Calculated properties

crystal & symmetry & functional & magnetic moment per atom [μ_B/atom] \\
\hline
CuSc4Ta7O24 & P2 & HSE06 & 0.00 \\